Calculated properties

Compound	Case	Method	Remark	Quadrupole coupling C_Q of ¹⁷O [MHz]	Field-gradient asymmetry η
low-density amorphous InGaZnO4 (5.24 g/cm³)	O atom (bonded to 1 In, 1 Ga and 2 Zn; 3.57 Å from the defect) at interstitial H (charge -1; as H on metal; nearest metals Zn at 1.6 Å, Zn at 2.6 Å, Ga at 2.7 Å, Zn at 3.1 Å and In at 3.1 Å)	r²SCAN	such values missed their lab check; a learned potential made the glass; usually not the lowest form at this charge	-2.65	0.17